Simulation summary

formula, symmetry, case, method, remark, result, measured
Fe6CoPt2Ni, P4mm, -, DFT (PBEsol), -, magnetic moment 1.9 μ_B/atom, -
WGe2, I4/mmm, "Ta on the W site (Ta_W), sublattice concentration 1/9", DFT (r2SCAN), -, average DOS within approximately ±0.4 eV of the Fermi level 0.254 states/eV per atom, -
NbGeAs, P4/nmm, "(100) surface, 10.7 Å film", hybrid DFT (HSE06), -, calculated bandgap energy 0.0 eV, -
LiRhS2, P-3m1, -, SCAN, -, calculated bandgap energy 1.2 eV, -
Rb2AgCoCl6(10-10), P-3m1, film 5.9 angstroms in thickness, WC, -, CBM depth below vacuum 3.8 eV, -
NiCu2Al, P4/mmm, -, DFT (r2SCAN), -, a-axis lattice constant 3.539 Å; unit cell dimension c 3.711 Å, -
Nb2Co2In, P4/mbm, "(101) surface, 8.4 Å film", DFT (PBEsol), -, γ_surf 2.3 J/m2, -
HfTaSi, P4/nmm, "(100) surface, 5.7 Å film", DFT (PBEsol), -, γ_surf 2.7 J/m2, -
α-cristobalite GeO2(100), P41212, film 5.0 angstroms in thickness, PBEsol+D3(BJ), doubtful: it includes the strain energy of another functional's geometry, γ_surf 0.6 J/m2, -
CaAgGe2(010), Pnma, film 10.8 angstroms in thickness, DFT (r2SCAN), -, average DOS within approximately ±0.2 eV of the Fermi level 0.368 states/eV per atom, -
Sr2Ni2SnGe3, Cm, -, SevenNet-0 (machine-learned potential), -, B0 65 GPa, -
Au4Ag2Sn3, C2/m, -, DFT (PBEsol), -, ΔHf -0.1 eV per atom, -
YbZn11, I41/amd, "neutral Yb-on-Zn antisite (Yb_Zn) (site 2 of 3), periodic cell with 24 atoms", DFT (r2SCAN), doubtful, average DOS within approximately ±0.4 eV of the Fermi level 1.279 states/eV per atom, -
MgBeZnTe3, P3m1, -, DFT-LDA, doubtful: it includes the strain energy of another functional's geometry, ΔHf -0.5 eV per atom, -
NiPtAl, Pnma, -, EAM (force field), doubtful: it relaxed to a cell whose proportions differ from the given one's by over 8%, polycrystalline shear modulus in the Voigt-Reuss-Hill approximation 46.76 GPa; E_Hill 128.1 GPa; ω_max(Γ) of the simulation cell 313.5 cm^-1; ΔH_mix relative to Ni2Al (Pnma) and Pt2Al (Pnma) -59.10 meV per atom; ν_VRH 0.369; longitudinal acoustic velocity (polycrystalline average) 4.457 km/s, -
NaPb2O6I, P21/c, "S on the O site (S_O) (site 3 of 3), sublattice concentration 1/24", DFT (PBEsol), -, energy of substitution 2.4 eV, -
Pb2Sn2SeTe3, C2/m, -, PET-MAD-S 1.6 (machine-learned potential), without LO-TO splitting, highest-frequency Γ mode without LO–TO splitting 114 cm^-1, -
ordered HfS0.5Se1.5, P3m1, "neutral S monovacancy (V_S), 24-atom cell, chemical potentials of the pure elements", SevenNet-l3i5 (machine-learned potential), doubtful: it includes the strain energy of another functional's geometry, ΔEf 3.5 eV, -
HfZr2AuN, P4/mmm, -, MS2, -, average DOS within approximately ±0.4 eV of the Fermi level 0.622 states/eV per atom, -
K2PdTe2, Immm, -, vdW-DF-cx, doubtful: it includes the strain energy of another functional's geometry, ΔHf -0.8 eV per atom, -
Fr3K2AgP2, R-3m, -, DFT (r2SCAN), -, theoretical density 5.194 g cm⁻³; mean nearest-neighbor separation 3.150 Å; a-axis lattice constant 6.061 Å; unit cell dimension c 27.64 Å; mean nearest-neighbor distance dNN(P) 2.472 Å, -
MgGeP2, I-42d, "Rh substituting for Ge, 1 in 8", hybrid DFT (HSE06), doubtful, calculated largest gap near EF 0.598 eV, "undoped MgGeP2 (sphalerite, F-43m): band gap 2.0 eV"
Pb3SSe2, P-3m1, -, MACE-MPA-0 (machine-learned potential), -, ΔHf -0.6 eV per atom, -
Ta3Sn, Pm-3n, -, HSEsol, -, average DOS within approximately ±0.4 eV of the Fermi level 0.781 states/eV per atom, -
CuHgSI, Pna21, "neutral Cu-on-S antisite, 32-atom cell", DFT-LDA, -, calculated largest gap near EF 0.456 eV; calculated HOMO-LUMO energy gap ΔEHL 0.000 eV, -
Ni5Zn2As, I4/mmm, -, r²SCAN+rVV10, -, atomic volume 11 A^3/atom, -
NbW5Mo2, I4/mmm, "neutral Mo-on-Nb antisite (Mo_Nb), periodic cell with 32 atoms", hybrid DFT (HSE06), -, average DOS within approximately ±0.4 eV of the Fermi level 0.342 states/eV per atom, -
Ca8PdAu5Zn2, Fmm2, -, MACE-MPA-0 (machine-learned potential), -, atomic volume 26 A^3/atom, -
Li2TlCl3(010), Immm, film 12.8 angstroms in thickness, DFT-LDA, -, ionization potential 6.6 eV, -
DyTi2Ga4, I4/mmm, -, EV93, -, magnetic moment 0.6 μ_B/atom, -
pyrite-type SnO2, -, "Mo on the Sn site (Mo_Sn), doped with 25% molybdenum", DFT-LDA, "doubtful: the moment doesn't fit the electron count, so bands are partly filled on this k-mesh", total spin magnetic moment of the cell 1.76 Bohr magnetons; largest single-site spin moment (m_max) 1.270 Bohr magnetons, -
KZrO3, C2/m, -, hybrid DFT (HSE06), doubtful: two programs disagree under PBEsol, ΔHf -2.6 eV per atom, -